Computed values

Q: What does r2SCAN give for SrCaPt2Al [Imm2]?
A: The volume is 22.6 Å³ per atom.

Task: estimate the PET-MAD-S 1.6 (machine-learned potential) result for IrAgRb₂Cl₆ [I4/m].
Answer: bulk modulus 34 GPa